DFT results

With Boltzmann transport with scattering in proportion to the density of states (r2SCAN's bands fitted to HSE06's, with spin-orbit coupling), we obtain for PbSb2Te4 (space group R-3m) (temperature: 900, bands: hse06) a Seebeck coefficient without doping at 900 K, with scattering in proportion to the density of states of -29 μV/K.
Calculations on CaGd2Te4 (space group I-42d) with DFT-r2SCAN yield a shear modulus of 22 GPa and a Young's modulus of 56 GPa.